LaYCu2O4 (P-3m1) by MACE-MPA-0 (machine-learned potential) → shear modulus (Hill average) 35.16 GPa, Young's modulus (Hill average) 95.31 GPa, elastic constant C11 162.2 GPa, elastic constant C12 68.59 GPa, elastic constant C13 79.75 GPa, elastic constant C33 223.5 GPa
ordered MgSn0.5Ge0.5N2 (Pmn21, no. 31), lead-on-tin substitution, site fraction 1/4 by BEEF-vdW (remark: doubtful: it includes the strain energy of another functional's geometry) → substitution energy 1.79 eV
intermetallic Pt8Ni (I4/mmm, no. 139), (100) slab, 12.3 Å thick film by GAM → magnetic moment 0.40 μB per atom
Lu2Sc2Cu4O4SeS3 (I4mm) by SevenNet-0 (machine-learned potential) (remark: doubtful: the cell and its end members may not have kept one structure) → energy of mixing from LuScCu2O2Se2 and LuScCu2O2S2 in the P4mm structure 2.078 meV/atom